Calculated properties

| crystal | space group | system | functional | avg. NN distance r_NN [angstrom] | film thickness (nucleus to nucleus) [angstrom] | shortest interatomic distance [angstrom] |
|---|---|---|---|---|---|---|
| Sn5Li2 | P4/mbm | (100) slab, film thickness 15.3 Å | PBEsol | 2.974 | 13.90 | 2.900 |
| InAlN2 | P3m1 | (11-20) surface, 6.6 Å film | PBEsol | 1.903 | 5.318 | 1.810 |